At the r2SCAN shifted to the HSE06 gap level, MgV2Te2O10 [P-1] shows an onset of direct absorption at 1 per μm of 3.35 eV, a calculated onset above band gap of 0.19 eV, an onset of direct absorption at 10 per μm of 3.55 eV, a direct absorption at 589 nm of 0.00 per μm and an efficiency of an ideal solar cell 0.5 μm thick by direct absorption of 1.9 %.
According to DFT-r2SCAN, trigonal Er$_{2}$O$_{2}$S [P$\bar{3}$m1] has an electron mass (in the ab plane) of 0.62 m_e and an electron mass (along c) of 0.82 m_e.
According to DFT-r2SCAN, tetragonal neodymium copper antimonide (NdCuSb$_{2}$) [P4/nmm] has a mean interband ε2 from 800 to 2500 nm of 18.
According to r2SCAN+U, monoclinic strontium nickel niobium oxide (Sr$_{2}$NiNbO$_{6}$) [C2/m] has a mean Bader charge (Sr) of 1.64 e, a mean Bader charge (Ni) of 1.48 e, a mean Bader charge (Nb) of 2.78 e and a mean Bader charge (O) of -1.26 e.
At the DFT-r2SCAN level, rhombohedral potassium thallium gallium fluoride (K$_{2}$TlGaF$_{6}$) [R$\bar{3}$] shows an electrons per atom (filled shells, K 3p) of 6.0, a band centre from the valence band top (filled shells, K 3p) of -11.03 eV, an electrons per atom (filled shells, Tl 6s) of 1.8, a band centre from the valence band top (filled shells, Tl 6s) of -1.88 eV, an electrons per atom (filled shells, Tl 6p) of 0.4 and a band centre from the valence band top (filled shells, Tl 6p) of -2.95 eV.
At the DFT-r2SCAN level, rhombohedral yttrium scandium hafnium sulfide (YSc$_{2}$HfS$_{6}$) [R3] shows a site moments (Y) of 0.05 μB and a site moments (Hf) of 0.13 μB.
At the r2SCAN shifted to the HSE06 gap + spin-orbit coupling level, tetragonal silver bismuth fluoride (AgBiF$_{4}$) [P4/mmm] shows a refractive index at 589 nm (across c) of 1.82 and a refractive index at 589 nm (along c) of 1.81.
At the DFT-r2SCAN level, tetragonal calcium ruthenium aluminum boride (CaRu$_{2}$Al$_{2}$B) [P4/mmm] shows a quadrupole coupling size (Ru) of 99.4 MHz, a highest NQR line (Ru) of 28.6 MHz, a field gradient Vzz (Al) of -1.10 ×10²¹ V/m², a field gradient's asymmetry (Al) of 0.00, a quadrupole coupling size (Al) of 3.91 MHz and a highest NQR line (Al) of 1.17 MHz.
According to DFT-r2SCAN, monoclinic titanium selenide (Ti$_{2}$Se$_{3}$) [P2$_{1}$/m] has an elastic constant (C46) of 10.2 GPa.
At the DFT-r2SCAN level, Sc4IrGa12 [Im-3m] shows a states at the Fermi level of 0.27 per eV per atom.
At the DFT-r2SCAN level, Y2CuAu [Amm2] shows a formation energy of -0.59 eV/atom.
At the DFT-r2SCAN level, Zr10VBi5 [I422] shows a largest spin moment within a sphere of 1.77 μB.